r2SCAN meta-GGA run on NiAl7 in Fm-3m, on the lattice of TiAl7 finished: largest atomic spin magnetic moment = 0.000 μB